DFT results

When an N atom (bonded to 2 H and C, and to Si of the surface) of intact adsorbed aniline on bare 4H-SiC(11-20) (surface concentration Γ = 0.93 nm⁻²) is calculated with r2SCAN+rVV10, the minimum bond distance r_min(N–H) is 1.02 angstrom, the length of the longest nitrogen–hydrogen bond is 1.04 angstrom, the bonded N–C distance is 1.55 angstrom, the d(N–Si_surf) is 1.98 angstrom and the Δz above the uppermost heavy atom of the adsorbate-free surface is 1.3 angstrom.